Ni5Al3 [Cmmm], added Al atom, having taken the site of one Ni, which it pushed off, with the a axis shorter than b; PBEsol + dilute-defect thermodynamics (remark: not checked against measurements; may not be converged with the cell's size; may depend on the cell's size); effective formation energy at low temperature (stoichiometric crystal): 4.05 eV